With r2SCAN, we obtain for a Zn atom (bonded to 3 O and 1 H; to 4 O without the defect; 1.71 Å from the defect) at an O vacancy holding two H (charge 0; as two H on metals; the missing O was bonded to 1 In, 1 Ga and 2 Zn; nearest metals Ga at 1.9 Å, Zn at 2.2 Å, In at 2.4 Å, Zn at 2.5 Å and Ga at 3.5 Å) in amorphous InGaZnO4 (cooled at 3 K/ps) (remark: such values missed their lab check; a learned potential made the glass) a nuclear quadrupole coupling constant C_Q of ⁶⁷Zn of 12.8 MHz and a quadrupolar asymmetry parameter η_Q of 0.73.

With rev-vdW-DF2, we obtain for AlF3/Mo(111) (remark: this method missed its lab check) an energy of adsorption (negative = exothermic) of -3.24 eV and a formation energy E_f with respect to solid aluminum and gaseous HF and H2 of -6.96 eV.

With transition-state theory on HSE06-D3(BJ)//r²SCAN+rVV10 with a CCSD(T) cluster correction, we obtain for the reaction SiH2Cl2(g) → SiHCl2* + H* (dissociative adsorption; SiHCl2 goes to the Ge atom and H to the Si atom) at two bonded surface atoms (bare Si and bare Ge) on H/Si(110) surface, H-covered everywhere but the reaction site (1.25 nm² cell) (remark: r2SCAN+rVV10 missed its lab check on barriers) a log10 of the reaction rate per free site in s⁻¹ from the gas at 1 Torr and 400 °C of -0.4, a log10 of the reaction rate per free site in s⁻¹ from the gas at 1 Torr and 600 °C of 0.0, a log10 of the reaction rate per free site in s⁻¹ from the gas at 1 Torr and 800 °C of 0.3, a log10 of the reaction rate per free site in s⁻¹ from the gas at 1 Torr and 1000 °C of 0.5, a log10 of the rate constant in s⁻¹ from the adsorbed state at 400 °C of 7.7 and a log10 of the rate constant in s⁻¹ from the adsorbed state at 600 °C of 8.6.

With r²SCAN + harmonic transition-state theory, we obtain for an O vacancy near the interface between amorphous Al2O3 and bixbyite In2O3(001), Al2O3 on top (2.5 Å into the bixbyite In2O3 from interface 2, total charge +1, reaction: H in the O vacancy → the vacancy + H on a nearby anion) (remark: one path at one site in one model; the products have a lower arrangement; only H's modes are counted; no tunnelling; not checked against measurements) a H/D KIE for the reverse step at 125 °C of 5.4 and a H/D KIE for the reverse step at 400 °C of 2.8.

Calculations on the band of the Si-O stretch of OH bonded to Si (mixed with the motion of the slab's own bonds; 4 modes per cell) at the reacting site before the step O-H* + Hf(NEtMe)4 → O-Hf(NEtMe)3* + HNEtMe on amorphous SiO2 surface model (OH coverage = 4.1 nm⁻²) (1.5 nm² cell) with r²SCAN+rVV10 (remark: one small patch, and a learned potential made the glass) yield an average length of the stretching bonds of 1.619 Å, a Cartesian spring constant between the bonded atoms along the internuclear axis of 28.0 eV/Å² and a relative weight of the specified vibration in the band of 62 %.

Calculations on a normal Si–Si bond in the vicinity of the Si0.5Ge0.5(001)/SiO2 interface (Si0.5Ge0.5 at the in-plane lattice constant of Si) (1.6 Å into the Si0.5Ge0.5 from interface 1, total charge 0, reaction: Si-Si + H2 → Si-H + H-Si) with HSE06 + transition-state theory with a kT/h prefactor (remark: one path at one site in one model; the reactants have a lower arrangement; not checked against measurements) yield a log10 k_f (k_f in s⁻¹, ZPE-corrected) at 125 °C of -7.6 and a log10 k_f (k_f in s⁻¹, ZPE-corrected) at 400 °C of 1.0.

With harmonic transition-state theory on optB88-vdW//rev-vdW-DF2, we obtain for the formation of NH2* and NH* from NH2NH* on the Mo/N-terminated (001) facet of β-phase Mo2N (remark: the same calculation in rev-vdW-DF2 missed its lab check on barriers) a log10 of the forward rate coefficient in s⁻¹ at 200 °C of 8.6, a log10 of the forward rate coefficient in s⁻¹ at 300 °C of 9.4, a log10 of the forward rate coefficient in s⁻¹ at 400 °C of 10.1 and a base-10 logarithm of the per-site reverse rate constant in s⁻¹ at 300 °C and unit coverages of -8.0.

Calculations on a palladium substitutional on hafnium (Pd_Hf) in m-HfO2 (net spin 1 μB at charge -1 and 0 μB at charge -2, in a metastable form at charge -2) with DD-r²SCAN (remark: a lower electronic state was found; such values missed their lab check) yield a lattice relaxation energy in charge state -1, starting from the relaxed structure of charge state -2 of 1.10 eV, a S_HR in charge state -1, from the geometry of charge state -2 of 26, a 1D effective phonon energy ħΩ, charge -1, -1/-2 CCD of 36 meV, a lattice relaxation energy in charge state -2, starting from the relaxed structure of charge state -1 of 1.12 eV, a S_HR in charge state -2, from the geometry of charge state -1 of 29 and a 1D effective phonon energy ħΩ, charge -2, -1/-2 CCD of 33 meV.

Calculations on the reaction [Co(C2H8N2)(H2O)4]²⁺ + C2H8N2 ⇌ [Co(C2H8N2)2(H2O)2]²⁺ + 2 H2O in aqueous solution (ligand, in any protonation state: ethylenediamine) with ωB97M-V/SMD//B3LYP-D4 with no outer waters (remark: this method missed its lab check; the method's mean absolute error on like measurements is 8.1 log units) yield a common logarithm of the equilibrium binding constant at 25 °C of 9.7 and a ΔG°_rxn(25 °C) of -55.3 kJ/mol.

Calculations on the reaction cyclo[CH(SiI)CHCHCHCH]* → (Cp)* + SiI* on Si-terminated NiSi2(111) with harmonic transition-state theory on rev-vdW-DF2 (remark: this method missed its lab check on barriers) yield a log10 of the forward rate coefficient in s⁻¹ at 200 °C of 9.1, a log10 of the forward rate coefficient in s⁻¹ at 300 °C of 9.9, a log10 of the forward rate coefficient in s⁻¹ at 400 °C of 10.6 and a base-10 logarithm of the per-site reverse rate constant in s⁻¹ at 300 °C and unit coverages of 9.8.

With rev-vdW-DF2, we obtain for Ga substituting for one Ru atom at a depth of 4.2 Å in Al/Ru-terminated RuAl(110) a Δz of Ga from the topmost clean-surface atoms (positive outward) of -4.15 Å, a displacement Δr of Ga from its nominal lattice site of 0.08 Å, a shortest Ga–Al distance of 2.69 Å, a shortest Ga–Ru distance of 2.83 Å, a q_Bader(Ga) of -0.47 e and a maximum displacement of the host atoms of 0.17 Å.

With r²SCAN + Boltzmann transport with a constant mean free path, we obtain for ordered Mg0.5Zn0.5Ag [Fm-3m] (r2SCAN structure) (remark: not checked against measurements) a transverse orbital magnetoresistance Δρ/ρ at Bλ = 100 T nm (averaged over three axes) of 0.79 %, a transverse orbital magnetoresistance Δρ/ρ at Bλ = 1000 T nm (averaged over three axes) of 22 %, a longitudinal orbital MR (three-axis average, field × mean free path = 100 T nm) of 0.27 % and a longitudinal orbital MR (three-axis average, field × mean free path = 1000 T nm) of 9.6 %.

Calculations on H loss from SiH4* to give SiH3* and H* on the Si-terminated (210) facet of TiSi (axis convention b < c < a) with harmonic transition-state theory on r²SCAN+rVV10//rev-vdW-DF2 (remark: the same calculation in rev-vdW-DF2 missed its lab check on barriers) yield a log10 of the forward rate coefficient in s⁻¹ at 200 °C of 10.7, a log10 of the forward rate coefficient in s⁻¹ at 300 °C of 11.2, a log10 of the forward rate coefficient in s⁻¹ at 400 °C of 11.5, a base-10 logarithm of the per-site reverse rate constant in s⁻¹ at 300 °C and unit coverages of 10.0 and a log10 of the reaction probability per gas-surface collision at 300 °C of 0.0.

With r2SCAN, we obtain for Ga2O3 [C2/m] (β-gallia-type structure, axes b < c < a, β = 104°, in shear on (100) along [00-1], other stresses relaxed) a stored elastic energy under 1.4% shear deformation of 0.5 meV/atom, a stored elastic energy under 3.5% shear deformation of 3.3 meV/atom, a stored elastic energy under 7% shear deformation of 13.5 meV/atom, a stored elastic energy under 10.5% shear deformation of 30.2 meV/atom, a stored elastic energy under 14% shear deformation of 53.7 meV/atom and a stored elastic energy under 17.5% shear deformation of 83.3 meV/atom.

Calculations on Sc on Hf's site next to interstitial H in HfZrO4 [Pc] (polar orthorhombic phase, Hf and Zr in alternate (001) planes, charge 0, C1 symmetry, local vibrational mode: the 3rd highest of 3, a bend or wag of H across its bond to O) with PBEsol at r²SCAN's lattice (remark: may lie within the host's longitudinal optical band) yield a harmonic vibrational frequency of 773 cm⁻¹.

Calculations on an In atom (bonded to 5 O; 2.13 Å from the defect) at an O vacancy (charge +2; the missing O was bonded to 2 In and 2 Zn; nearest metals Zn at 2.1 Å, In at 2.1 Å, In at 2.5 Å, Zn at 2.7 Å and Zn at 3.3 Å) in amorphous indium gallium zinc oxide with an atomic ratio of In:Ga:Zn = 1:1:2 with HSE06 on r²SCAN geometries (remark: such values missed their lab check, which had only other elements; a learned potential made the glass) yield a ¹¹⁵In quadrupole coupling C_Q (eQV_zz/h) of -246 MHz.

With rev-vdW-DF2, we obtain for an adlayer of OH on Si-terminated CoSi2(111) (1.12 nm² cell) (remark: not checked against measurements; lies above a mixture of thinner and denser layers in rev-vdW-DF2) a ΔE_f per adsorbate at 3.6 nm^-2 vs. H2O(g) and H2(g), mean of -0.90 eV.

With r²SCAN+rVV10, we obtain for adsorbed Au cluster of size n = 6 on Al(111) (lowest form found, unreacted with the surface) (remark: this method missed its lab check; a larger cell may hold a lower, longer shape) an energy per atom to break the cluster up completely into isolated adatoms on the surface of 0.19 eV, a ΔE for detaching one adatom to infinite separation on the surface of 0.28 eV, an energy per metal atom referenced to the bulk phase of the metal of -0.07 eV, an E_b = (E_slab + n E_atom − E_cluster/slab)/n of 3.89 eV, an E_4 + E_2 − E_N (adsorbed clusters, N the total number of atoms) of 0.35 eV and an E_3 + E_3 − E_N (adsorbed clusters, N the total number of atoms) of 0.32 eV.

With r²SCAN + T-matrix and Boltzmann transport, we obtain for Sn on Al's site in alpha-Al2O3 [R-3c] (charge +1, no free-carrier scattering, 1e20 defects/cm³, averaged over directions) (remark: this method missed its lab check on dopants that give free carriers; the defect's scattering is probably a little low) a κ_L reduction at 300 K of 26 % and an increase in inverse thermal conductivity at 300 K of 8.8 m K/kW.

Calculations on the boron–oxygen complex (B_Si–O_i) in 4H-SiC (4H polytype, charge 0, spin 1/2, on the hexagonal site of Si, about C1 symmetry, nucleus: O with 1 B at 1.38 Å and 1 C at 1.44 Å, part of the defect, 2.29 Å from the atom with the most spin) with PBEsol on HSE06 geometries yield an a_iso(¹⁷O) of -132 MHz, an A_dip(¹⁷O) (A∥ = A_iso + 2A_dip) of -10.5 MHz, a C_Q(¹⁷O) of -9.33 MHz and an atomic spin population (Voronoi partitioning) of 0.079 electrons.

With optB88-vdW//rev-vdW-DF2, we obtain for CHC(C)C* dissociation into CCC* and CH* on Ni(111) (remark: the same calculation in rev-vdW-DF2 missed its lab check) an E_TS − E_IS, with the adsorbed reactant as initial state of 0.57 eV.

With HSE06, we obtain for Sc,P-codoped polar orthorhombic Hf0.5Zr0.5O2 (Pca2₁) with 3.12% Sc and 3.12% P on the cation sites (stress-free, one quasi-random Hf15Zr15ScPO64 cell) (remark: not checked against measurements) a K_VRH of 195 GPa and a G_VRH of 99 GPa.

With binary-encounter-Bethe (BEB) theory on Hartree-Fock orbitals with an ωB97M-V threshold, we obtain for gaseous SbCl2Br (name: bromodichloroantimony) (remark: not checked against measurements) a maximum total ionisation cross section by electron impact of 13.8 Å² and a position of the maximum in the electron ionisation cross-section of 65 eV.

Calculations on monolayer α-In2Se3 (at +2% biaxial strain, in a form with sixfold metals and the middle anion centred (AbCaB), on the polar form's lattice) with HSE06 on r²SCAN+rVV10 geometries (remark: not checked against measurements) yield a relative energy (polar phase set to zero) of 285.67 meV per 5-atom cell.

Calculations on atomic Si adsorbed on Si-terminated Mo5Si3(110) with rev-vdW-DF2 yield a total net Bader charge summed over the adsorbate atoms of 0.04 e, an adsorbate-induced work function change, one adsorbate per 1.01 nm² of -0.03 eV and a highest adsorbate normal-mode frequency (harmonic approximation) of 249 cm⁻¹.

Calculations on gaseous Co(SiH3)(CO)⁺ (doublet, cation of: carbonyl(silyl)cobalt) with B2GP-PLYP-D3(BJ)//ωB97X-D3(BJ) yield an E_el(quartet) − E_el(doublet) of 0.25 eV.

Calculations on the gas-phase dissociative electron attachment e⁻ + Mo(NtBu)2F2 → Mo(NtBu)F2 + NtBu⁻ with ωB97M-V//ωB97X-D3(BJ) (remark: not checked against measurements; the double hybrid and the other functionals disagree) yield a minimum energy thermochemically required for the reaction at 0 K of 4.06 eV.

Calculations on Ta [Im-3m] (in shear on (110) along [001], other stresses relaxed) with r2SCAN (remark: past the first instability in r2SCAN) yield a stored elastic energy under 38.5% shear deformation of 473.6 meV/atom.

Calculations on a phosphorus substitutional on oxygen (P_O) in c-In2O3 (net spin 1 μB at charge +2 and 0 μB at charge +1) with HISS (remark: it has rearranged away from the named sites; one charge is never the lowest (negative U)) yield a generalised configuration coordinate offset ΔQ between the +2 and +1 charge states of 2.72 amu^½ Å and a maximum atomic displacement between charge states +2 and +1 of 0.14 Å.

Calculations on the reaction [C6H13S]* + HfCl4 → Cl* + [C6H13S]HfCl3* at a full inhibitor layer of hexanethiol (bound by HexSH → C6H13S* + ½ H2; 5.7 per nm²), less one molecule per cell, on bare (0001) face of ruthenium (1.57 nm² cell, gas at 10 Pa) with transition-state theory on r²SCAN+rVV10 (remark: not checked against measurements; from a constrained structure, not a true saddle; the product can fall back, so it assumes a further step that takes 1 s; the top may be a constrained point on the way into the layer; with estimated vibrations) yield a log10(r_net / s⁻¹) per site at 150 °C, competing reactions neglected of -6.0, a log10(r_net / s⁻¹) per site at 250 °C, competing reactions neglected of -5.0 and a log10(r_net / s⁻¹) per site at 350 °C, competing reactions neglected of -5.3.

With LAK on r²SCAN geometries, we obtain for a Ga atom (bonded to 5 O; 2.37 Å from the defect) at interstitial H (charge +1; as a hydroxyl; nearest metals Ga at 2.4 Å, Zn at 2.4 Å, Ga at 2.6 Å, Ga at 3.1 Å and Ga at 3.2 Å) in amorphous oxide of Ga and Zn in the atomic ratio 5:1 (remark: such values missed their lab check; a learned potential made the glass) a NQCC C_Q for Ga-71 of -10.2 MHz.

Calculations on the etch step *Zr + *OH + HCl(g) → *Zr-Cl + H2O(g) (HCl turning OH into H2O) on hydroxylated monoclinic ZrO2(001), with 7.5 bridging OH per nm² (1.07 nm² cell) with r²SCAN+rVV10 (remark: not checked against measurements) yield a ΔE_ads prior to reaction (< 0 when bound) of -0.41 eV, an overall reaction energy (isolated reactants to isolated products) of 0.23 eV, an E(separated products) − E(separated reactants) at the best site found of 0.01 eV and a reaction energy ΔE_r (free reactants to adsorbed products, desorption excluded) of -0.98 eV.